At the r2SCAN+rVV10//rev-vdW-DF2 level, the reaction IrCl3* → IrCl2* + Cl* on Ir(111) precovered with 15.5 Zn per nm² (1.03 nm² cell) (remark: the same calculation in rev-vdW-DF2 missed its lab check on clean surfaces' barriers) shows a TS energy vs. gas-phase reactant of -4.04 eV and a ΔΔE_TS (covered − clean, each vs. gas phase) of 0.62 eV.
At the DD-RSH-CAM level, Pt_{Ti} in tetragonal PTO shows a highest stable charge state of 1 e and a lowest stable defect charge state of -4 e.
At the HSE06//r2SCAN+rVV10 level, OH-terminated a-Ta₂O₅ with 4.7 HCl/nm² adsorbed (rearranged structure) (A = 1.27 nm² per surface cell) (remark: a rebuilt layer, which a real surface needn't reach; one patch of a glass that a learned potential made; the starting surface has a lower form) shows a valence band maximum of the slab's upper half relative to vacuum of -8.22 eV and a LUMO level of the upper half of the slab relative to vacuum of -4.37 eV.
At the CCSD(T)//ωB97X-D3(BJ) level, the gas-phase dissociative electron attachment e⁻ + SbH(tBu)2 → SbH(tBu) + tBu⁻ (remark: not checked against measurements) shows a thermochemical onset at 0 K of 2.09 eV.
At the LAK on r2SCAN geometries level, a Ga atom (bonded to 5 O; to 6 O without the defect; 3.84 Å from the defect) at an O vacancy (charge +2; the missing O was bonded to 4 Ga; nearest metals Ga at 2.1 Å, Ga at 2.1 Å, Ga at 2.3 Å, Ga at 2.4 Å and Ga at 3.1 Å) in amorphous Ga2O3 (remark: such values missed their lab check; a learned potential made the glass) shows a C_Q(⁷¹Ga) of -14.3 MHz.
At the DD-PBE0 on HSE06 geometries level, the (N_{O} + Ti_{Hf}) complex in baddeleyite-type hafnia (charge +2, spin 1/2, on the O site with 3 Hf at a mean 2.08 Å, about C1 symmetry, nucleus: Hf with 6 O at 2.04 to 2.23 Å and 1 N at 2.34 Å, 2.34 Å from the atom with the most spin) (remark: hardly checked against measurements for such a metal; the isotropic part lacks core polarization) shows an A_iso(¹⁷⁷Hf) of -10.8 MHz and a ¹⁷⁷Hf anisotropic hyperfine parameter b (A∥ = a + 2b) of -0.48 MHz.
According to LDA on r2SCAN+rVV10 geometries, a shorted parallel-plate capacitor made of (0001)-oriented WZ Al₀.₆₇Sc₀.₃₃N and (111)-oriented, titanium-terminated TiN electrodes (8 cation planes, ordered zigzag-chain alloy, strained rock-salt TiN (film lattice), abrupt monodomain, Nb replacing the metal of the top electrode's first plane, P away from the top interface) (remark: not checked against measurements; the electrode is strained by up to 5.6%) has a shift in the top-interface electron SBH from the unmodified interface's of -0.03 eV.
At the HSE06 on r2SCAN+rVV10 geometries level, nonpolar orthorhombic Pbcn HfO₂ co-doped with 6.25% Sc on the cation sublattice and 3.12% H on the anion sublattice (relaxed lattice parameters and positions (zero stress), one Hf₃₀Sc₂O₆₂H₂ SQS, no configurational averaging) (remark: not checked against measurements) shows a highest occupied level relative to that of the polar Pca2_1 phase, aligned at the anions of -0.35 eV and an E_CBM − E_CBM(polar Pca21 phase), aligned at the anions of 0.07 eV.
At the r2SCAN+rVV10//rev-vdW-DF2 level, the reaction Ru(dmbd)(CO)3* → Ru(dmbd)(CO)2* + CO* on Ru(10-15) precovered with 5.9 CO per nm² (1.69 nm² cell, dmbd: 2,3-dimethylbutadiene) (remark: the same calculation in rev-vdW-DF2 missed its lab check on clean surfaces' barriers; no saddle, and the path may rise further) shows an Ea along the proposed path (from the adsorbed reactant) of 0.39 eV.
At the PBEsol ΔSCF on r2SCAN+rVV10 geometries level, a C atom (bonded to H and 2 C, and to Ni of the surface) of intact adsorbed CoCp2 on bare, unpassivated NiSi(010) (space group No. 62, Pnma setting, b shortest) (0.89 nm⁻² coverage) (remark: not checked against measurements; the thin slab distorts; the surface is metastable, as it has a lower form; partly dissociated, with a bond stretched by over 18%; a bond of the surface opens) shows an EB(C 1s) + Φ(adsorbate-free surface) − EB(C 1s of C bonded to 4 H in gas-phase CH₄) of -1.86 eV.
According to HSE06 hybrid DFT, the (W_{Hf} + Hᵢ) complex in ordered Hf₀.₅Zr₀.₅O₂ (Pc) (polar orthorhombic phase, Hf and Zr in alternate (001) planes, charge -2, spin 1/2, about C1 symmetry, nucleus: Zr with 7 O at 2.05 to 2.22 Å, 3.44 Å from the atom with the most spin) (remark: hardly checked against measurements for such a metal; the isotropic part is numerically unsure by about 3 MHz; the isotropic part lacks core polarization) has an a_iso(⁹¹Zr) of -10.2 MHz.
At the r2SCAN meta-GGA level, F on O's site in cubic Y2O3 (Ia-3) (net spin 0 μB at charge +1 and 1 μB at charge 0) (remark: the host also self-traps holes; such values missed their lab check) shows a photoluminescence linewidth at 0 K for recombination of a valence-band hole with the defect in charge state 0 of 0.55 eV.
At the harmonic transition-state theory on optB88-vdW//rev-vdW-DF2 level, the reaction MoCl₅* → MoCl₄* + Cl* on Si-terminated Mo₃Si(110) precovered with 7.4 Cl per nm² (lateral cell area: 1.35 nm²) (remark: the same calculation in rev-vdW-DF2 missed its lab check on clean surfaces' barriers; the layer rearranges into a higher form than its reference, and a lower one may exist; may be too fast, as any rise to the separated fragments isn't counted) shows a decadic logarithm of the forward rate coefficient in s⁻¹ at 200 °C of -2.7, a decadic logarithm of the forward rate coefficient in s⁻¹ at 300 °C of -0.6, a decadic logarithm of the forward rate coefficient in s⁻¹ at 400 °C of 0.9 and a log10 of the reactive sticking coefficient at 300 °C, neglecting site blocking by the layer of -9.7.
At the harmonic transition-state theory on rev-vdW-DF2 level, H loss from cyclo[CCHCHCHCH]* to the surface, giving cyclo[CCCHCHCH]* + H*, on Hf/N-terminated HfN(100) (remark: this method missed its lab check on barriers) shows a decadic logarithm of the forward rate coefficient in s⁻¹ at 200 °C of -4.6, a decadic logarithm of the forward rate coefficient in s⁻¹ at 300 °C of -1.6, a decadic logarithm of the forward rate coefficient in s⁻¹ at 400 °C of 0.5 and a base-10 logarithm of the per-site reverse rate constant in s⁻¹ at 300 °C and unit coverages of 4.2.
At the r2SCAN+rVV10 level, the ligand transfer F* + WCl6 → Cl* + WFCl5, which hands Cl to a top Zn atom (originally bonded to 4 F and 1 O) on fluorinated ZnO(10-10) in the wurtzite structure, 11.9×10¹⁴ F/cm² (A = 1.34 nm² per surface cell) (remark: not checked against measurements; the surface is metastable, as it has a lower form) shows an adsorption energy of the reactant in the initial state, negative when bound of -0.63 eV, a reaction energy from the separated reactants to the separated products of -0.80 eV, a reaction energy to the adsorbed products, referenced to the separated reactants, excluding desorption of -1.05 eV and an E_des(product) of 0.25 eV.
According to r2SCAN+rVV10, the etch reaction LaCl3(s) + 3 CH3OH(g) → La(OCH3)3(g) + 3 HCl(g) of bulk LaCl₃ crystal (P63/m) has an overall reaction energy per removed atom of 5.32 eV.
At the r2SCAN meta-GGA level, an O atom (bonded to 1 Ga and 3 Zn; to 1 Ga and 2 Zn without the defect; 2.62 Å from the defect) at an O vacancy with one H 4.1 Å away (charge -1; as H on metal; the missing O was bonded to 2 Ga and 1 Zn; the metals nearest to the vacant site are In at 2.0 Å, In at 2.1 Å, In at 2.4 Å, Ga at 2.8 Å and Ga at 3.5 Å) in amorphous InGaZnO4 (remark: not checked against measurements; a learned potential made the glass; it may ionize in a larger cell; metals trap two of the electrons, and in HSE06 such forms are almost never as stable as charge +1; without the cell's charged background, about 0.2 eV higher per unit of positive charge; with the core hole its sign may differ) shows an initial-state O 1s binding energy relative to the average for oxygen in the defect-free film of -0.21 eV and an initial-state chemical shift of the O 1s XPS binding energy from the same atom's defect-free value of 0.46 eV.
At the rev-vdW-DF2 level, an ordered monolayer of the amine C4H11N (R-NH2 → RNH2*, R = butyl) on bare Re(0001) surface (4.36 molecules per square nanometre, with 2 in the computational cell) (remark: not checked against measurements) shows a ΔE_rxn per molecule (vs uncoated surface + gas, negative if favourable) of -1.24 eV, a grafting energy per unit area from the vapour onto the ungrafted surface (negative = favourable) of -5.4 eV/nm² and a surface work function prior to functionalisation of 5.28 eV.
At the RPBE//rev-vdW-DF2 level, scission of surface-bound Co(CH₂CHCH₂)(CO) into surface-bound Co(CH₂CHCH₂) and CO on the Co/Si termination of CoSi₂(110) shows an activation energy from the adsorbed reactant of 0.27 eV.
According to HSE06 hybrid DFT, C on O's site in bixbyite In2O3 (Ia-3) (charge +3, spin 1/2, about C1 symmetry, nucleus: In with 5 O at 2.04 to 2.33 Å, 3.8 Å from the atom with the most spin) (remark: this charge is never the stable one) has a CQ(¹¹⁵In) of 379 MHz, a quadrupole asymmetry parameter of 0.20, a net unpaired spin inside the atomic Voronoi polyhedron of 0.036 electrons, a s contribution to the site's PAW-sphere spin magnetisation of 0.007 electrons, an integrated p spin density inside the atomic PAW sphere of 0.003 electrons and an atomic d spin population ρd (PAW sphere) of 0.002 electrons.
According to r2SCAN+rVV10, tetragonal (P42/nmc) HfO₂ co-doped with Y on 6.25% and Ce on 3.12% of the cation sites, with compensating vacancies on 1.56% of the O sites (relaxed lattice parameters and positions (zero stress), one Hf₂₉Y₂CeO₆₃ SQS, no configurational averaging) (remark: the tetragonal cell is distorted, and is tetragonal only on average) has an ECN of Y of 7.7, a mean bond length at Y sites of 2.320 Å, a mean bond length at Hf sites of 2.135 Å and a mean bond length at Ce sites of 2.318 Å.
At the HSE06 on r2SCAN geometries level, an In atom (bonded to 5 O; 2.85 Å from the defect) at interstitial H (charge -1; as H on metal; nearest metals In at 2.0 Å, In at 2.1 Å, In at 2.8 Å, In at 3.0 Å and Zn at 3.0 Å) in a-InZnO (In:Zn = 2:1) (remark: such values missed their lab check, which had only other elements; a learned potential made the glass; usually not the lowest form at this charge; includes a lasting rearrangement of the glass) shows a quadrupole coupling constant C_Q of ¹¹⁵In of 161 MHz.
At the r2SCAN+rVV10 with HSE06 band edges level, Wᵢ in ordered AlSb₀.₇₅As₀.₂₅ (P-43m) (alloy with an ordered atomic arrangement) (remark: a lower state may be missing) shows a highest stable charge state of 2 e and a lowest stable defect charge state of 0.00 e.
According to r2SCAN+rVV10, the reaction N-H* + V(NMe2)4 → N-V(NMe2)3* + HNMe2 (first ligand exchange) on β-Si3N4(0001) with 6.0 NH2 and 6.0 NH per nm² (1.50 nm² cell) has a qB(reacting H, TS) of 0.48 e and a qB(reacting V, TS) of 1.91 e.
At the PBEsol on HSE06 geometries level, Os_{Al} in alpha-aluminum oxide (R-3c) (charge +3, spin 1, about C1 symmetry, nucleus: Al with 6 O at 1.79 to 2.10 Å, 2.92 Å from the atom with the most spin) (remark: the isotropic part lacks core polarization) shows an isotropic hyperfine parameter a for ²⁷Al of 9.99 MHz and a ²⁷Al anisotropic hyperfine constant b (A∥ = a + 2b) of 1.21 MHz.
According to r2SCAN ΔSCF, a vacancy of Ge next to a vacancy of O in alpha-quartz GeO2 (P3121) (charge -2, atom: O with 1 Ge at 1.68 Å, 2.0 Å from the defect) (remark: such values missed their lab check) has a final-state contribution to the O 1s core-level shift relative to the perfect crystal of -0.42 eV.
At the r2SCAN-D4/SMD//B3LYP-D4 level, the aqueous oxidation of the Ge-H bond of GeH(SiH₃)₂-H (a SiGe cluster model) by H₂O₂ with HF (extra explicit H2O: 3, etchant: 1 M and preassociated, oxidation: single-step) (remark: this method missed its lab check; the change with temperature is unreliable; B3LYP-D4 and ωB97M-V disagree, so the saddle may be misplaced; ωB97M-V's barriers for Ge and SiGe are far above those from measured etch rates) shows a log10(k_Eyring/s⁻¹) per bond at 80 °C with 1 mol/L pre-associated etchant of -0.4.
At the HSE06 hybrid DFT level, Fe_{Al} in cubic aluminum arsenide (lowest formation energy configuration for each q) (remark: not checked against measurements) shows a relaxation volume in charge state -1 with the Fermi level at the valence band maximum of 2.4 Å^3, a relaxation volume in charge state -1 with the Fermi level at the conduction band minimum of 5.9 Å^3, a strain derivative of the defect formation energy, dE_f/dε, for biaxial tension in the (001) plane, q = -1, EF at the VBM of -12 meV/% and a slope of defect formation energy vs. tensile strain, uniaxial stress along [110], charge -1, Fermi level at the valence band edge of -6 meV/%.
According to RPBE//r2SCAN+rVV10, the ligand transfer F* + In(CH3)3 → CH3* + InF(CH3)2, which hands CH3 to a top Al atom (originally bonded to 4 F and 2 O) on AlOF (amorphous) (A = 1.39 nm² per surface cell) (remark: r2SCAN+rVV10 missed its lab check on barriers; a lower path may exist; no saddle was found; one site of one small amorphous model; the barrier may be largely the molecule's release from another site; the starting site has a lower form) has an energy barrier from the adsorbed state of 1.54 eV.
At the HSE06 hybrid DFT level, a near-interfacial V_Ge center in a HfO₂-on-Ge(001) stack (Ge side of interface 1 (upper Ge(001) face adjoining HfO₂), depth 4.7 Å, site with 4 Ge neighbors) (remark: one site in one model; not converged with the cell's size; this method missed its lab check) shows a Hubbard U of the defect level, U_eff, with q = 0 as the middle charge state of 0.35 eV, a Hubbard U of the defect level, U_eff, with q = -1 as the middle charge state of 0.07 eV, a Hubbard U of the defect level, U_eff, with q = -2 as the middle charge state of 0.57 eV and a Hubbard U of the defect level, U_eff, with q = -3 as the middle charge state of 0.28 eV.
According to DD-PBE0 on HSE06 geometries, the (Bi_{Si} + Siᵢ) complex in diamond cubic silicon (spin-1/2 center with charge 0, near-Cs symmetry) has a summed spin population Σρ(Bi) of 0.35 electrons and a summed spin population Σρ(Si) of 0.65 electrons.
According to r2SCAN ΔSCF on HSE06 geometries, an O atom (bonded to 1 H at 0.96 Å, 1 Si at 1.80 Å and 1 Zr at 2.25 Å; bonded to the added H; 0.8 Å into the amorphous SiO2 from the interface) at interstitial H (charge +1; 1.0 Å into the amorphous SiO2 from the interface) in a stack of orthorhombic Hf0.5Zr0.5O2(100) on amorphous SiO2 (remark: atoms' shifts narrowly missed their lab check; one small model of the interface; the alloy is an ordered stand-in) has a XPS binding-energy shift of O 1s from the same atom's defect-free value of 1.85 eV.